First-principles data

Task: estimate the PBEsol result for tungsten triselenide [Pm-3m, #221] (remark: without LO-TO splitting).
Answer: highest optical phonon frequency at Γ 246 cm⁻¹

Task: estimate the PBEsol result for TiHfSi [P63/mmc] (remark: without LO-TO splitting).
Answer: highest optical phonon frequency at Γ 349 cm⁻¹

Q: What does PET-OMat-S (machine-learned potential) give for Mn3Se2 [P4mm, #99] (remark: without LO-TO splitting)?
A: The highest optical phonon frequency at Γ is 276 cm⁻¹.

Q: What does PET-OMAD-S (machine-learned potential) give for PbSrTi2O6 [P4/mmm, #123] (fixed BaSrTi2O6 cell) (remark: without LO-TO splitting)?
A: The highest optical phonon frequency at Γ is 741 cm⁻¹.

Task: estimate the PBEsol result for CaPbZr2O6 [Amm2, #38] (remark: without LO-TO splitting).
Answer: highest optical phonon frequency at Γ 755 cm⁻¹

Q: What does RPBE give for rock-salt ScBi [Fm-3m] (+1% uniaxial strain along [111]) (remark: without LO-TO splitting)?
A: The highest optical phonon frequency at Γ is 174 cm⁻¹.

Q: What does PW91 give for CuAu-type InGaAs2 (remark: without LO-TO splitting)?
A: The highest optical phonon frequency at Γ is 231 cm⁻¹.

Q: What does GFN1-xTB (tight binding) give for a freestanding sheet of niobium(IV) selenide (biaxial in-plane strain ε = +1.2%) (remark: without LO-TO splitting)?
A: The highest optical phonon frequency at Γ is 254 cm⁻¹.